{"formula": "amorphous In-Ga-Zn oxide (In:Ga:Zn = 1:3:2)", "case": "O atom (bonded to 2 Ga and 1 Zn; 3.55 Å from the defect) at interstitial H (charge +1; as a hydroxyl; nearest metals Ga at 2.4 Å, Zn at 2.6 Å, In at 3.0 Å, Ga at 3.1 Å and Zn at 3.3 Å)", "xc": "r²SCAN", "remark": "such values missed their lab check; a learned potential made the glass", "¹⁷O quadrupole coupling constant (C_Q) [MHz]": -3.68, "quadrupole asymmetry parameter η": 0.80}